Calculated properties

formula	symmetry	method	GH [GPa]	isotropic Young's modulus in the Voigt–Reuss–Hill (VRH) scheme [GPa]	elastic modulus C11 [GPa]	elastic modulus C12 [GPa]	elastic modulus C13 [GPa]	elastic modulus C33 [GPa]
AgGa2SbTe2	I-4m2	DFT-PBEsol	19.82	52.42	77.27	28.27	40.51	69.62
YTi2Al6	P6/mmm	MACE-MPA-0 (machine-learned potential)	60.49	146.9	162.4	39.83	56.97	137.9